* Hf on Si's site near the interface of monoclinic HfO2(001) on amorphous SiO2, layer: amorphous SiO2, distance from interface 2: 0.9 Å, bonded atoms: 4 O: HSE06 hybrid DFT (remark: one site in one model; shallow levels aren't counted) stable charge with the Fermi level at the VBM of monoclinic HfO2 0.00 e, stable charge with the Fermi level at the CBM of monoclinic HfO2 -1 e